rev-vdW-DF2 gives the dissociation of adsorbed MoO2Br2 into adsorbed MoOBr2 and O on the I-covered, Si-terminated Mo3Si(110) surface (5.9 I nm⁻²) (in-plane cell area 1.35 nm²) (remark: the layer rearranges into a higher form than its reference, and a lower one may exist) a Mo-O distance in the transition state (breaking bond) of 2.60 Å, a magnitude of the transition state's imaginary frequency (rigid slab) of 146 cm-1, a net Bader charge on the adsorbate in the transition state of -2.58 e and a zero-point correction to the forward barrier of -0.02 eV. rev-vdW-DF2 predicts that MoO2I2* → MoOI2* + O* on Mo(110) already carrying 10.7 × 10¹⁴ H adatoms/cm² (in-plane cell area 1.12 nm²) has a Mo-O distance in the transition state (breaking bond) of 2.59 Å, a magnitude of the transition state's imaginary frequency (rigid slab) of 40 cm-1, a net Bader charge on the adsorbate in the transition state of -2.04 e and a zero-point correction to the forward barrier of -0.02 eV.